Calculated properties

crystal, case, expt., method, result
(110) CsCl-type CsAu surface, thickness t = 6.2 Å, CsAu (Pm-3m): electron affinity 1.5 eV, PBE, electron affinity 2.01 eV
K2PtCl6-type Rb₂HfCl₆, -, -, r2SCAN, volume 29.0 Å³ per atom